According to PET-OMat-S (machine-learned potential), Cs2HgCl (Cmcm) has a Voigt–Reuss–Hill shear modulus of 2.92 GPa, an E_VRH of 7.75 GPa, a ν (Hill average) of 0.328, an aggregate compressional wave velocity VP of 1.649 km/s, a speed of sound (shear waves, polycrystal) of 0.834 km/s and a Debye temperature from elastic wave velocities of 75.72 K.

At the HSE12s level, cesium hexafluoroosmate(V) (R-3m) shows a net magnetic moment μ of 0.4 Bohr magnetons per atom.

According to r²SCAN-L, Ta3Nb3Mo2WMn3 (Imm2) has a density of states N(E) averaged over approximately EF ± 0.4 eV of 0.670 states/eV per atom.

According to PET-OMat-S (machine-learned potential), BaSr2NiO4 (C2/c) has a speed of sound (shear waves, polycrystal) of 2.649 km/s and a Debye temperature from elastic wave velocities of 341.6 K.

According to SevenNet-0 (machine-learned potential), ScPdNi4 (F-43m) has a bulk modulus of 186 GPa.

At the DFT-r2SCAN level, Ba4SrTe5 (R-3m) shows a lowest optical-branch frequency at the BZ center (negative for an imaginary mode) of 35.43 cm^-1.

According to SevenNet-0 (machine-learned potential), Cu2Al2SO3 (Cm) has a Voigt–Reuss–Hill shear modulus of 38.92 GPa, an E_VRH of 104.9 GPa, a ν (Hill average) of 0.347, an aggregate compressional wave velocity VP of 5.926 km/s, a speed of sound (shear waves, polycrystal) of 2.865 km/s and a Debye temperature from elastic wave velocities of 425.6 K.

According to DFT-PBEsol, Pt2CuAl2 (P3m1) has a density of states N(E) averaged over approximately EF ± 0.2 eV of 0.459 states/eV per atom, a Voigt–Reuss–Hill shear modulus of 33.43 GPa, an E_VRH of 93.99 GPa, an elastic stiffness constant C11 of 229.9 GPa, an elastic stiffness constant C12 of 140.4 GPa and an elastic stiffness constant C13 of 119.6 GPa.